Simulation summary

Calculations on siderite (FeCO₃) (uniaxial strain ε = +3% along [11̄00]) with DFT (r2SCAN) yield a magnetic moment of 0.80 μB/atom.